First-principles data

Zn3S2Se [P21], neutral point defect Se_S (site 2 of 2), 24-atom supercell, elemental reference states
functional: r2SCAN meta-GGA
ΔEf: 0.31 eV

h-TiAl2, neutral point defect V_Al (site 1 of 3), supercell size: 36 atoms, chemical potential limit: Ti-rich
functional: SevenNet-l3i5 (machine-learned potential)
ΔEf: 1.03 eV

CuHfTiSb3 [Pmm2], neutral point defect H_i, 24-atom supercell, elemental reference states
functional: SevenNet-0 (machine-learned potential)
ΔEf: -0.42 eV

PtPd2NiSi4 [Pm], neutral point defect V_Pd (next to 2 Pd, 2 Pt and 6 Si), 32-atom supercell, elemental reference states
functional: RPBE
remark: doubtful: it includes the strain energy of another functional's geometry
ΔEf: 1.89 eV

spinel MgGa2O4 [Fd-3m], neutral Mg-on-Ga antisite, 28-atom cell, from the pure elements
functional: PBE+D3
remark: doubtful: it includes the strain energy of another functional's geometry
ΔEf: 0.80 eV

MnZn [Pm-3m], neutral point defect Mn_Zn, supercell size: 32 atoms, chemical potential limit: Mn-rich
functional: DFT (PBEsol)
ΔEf: 0.67 eV

TlAlSSe [R3m], neutral point defect Tl_Al, 28-atom supercell, elemental reference states
functional: vdW-DF-C09
remark: doubtful: it includes the strain energy of another functional's geometry
ΔEf: 2.77 eV

TiRuIr2O8 [Cmm2], neutral point defect Ti_Ir (site 2 of 2), 24-atom supercell, elemental reference states
functional: PET-OMAD-S (machine-learned potential)
ΔEf: -6.31 eV

orthorhombic barium silicide [Pnma], neutral point defect Si_i, supercell size: 24 atoms, chemical potential limit: Ba-rich
functional: MACE-MPA-0 (machine-learned potential)
ΔEf: 1.71 eV

perovskite Ti3AlC, neutral point defect O_i, 40-atom supercell, elemental reference states
functional: DFT-LDA
remark: doubtful: it includes the strain energy of another functional's geometry
ΔEf: -4.94 eV

NbWS4 [P-6m2], neutral point defect V_Nb, 24-atom supercell, elemental reference states
functional: vdW-DF-C09
remark: doubtful: it includes the strain energy of another functional's geometry
ΔEf: 5.63 eV

Si2N2O [Cmc21], neutral N vacancy, 40-atom cell, from the pure elements
functional: DFT (PBEsol)
remark: doubtful: it includes the strain energy of another functional's geometry
ΔEf: 5.53 eV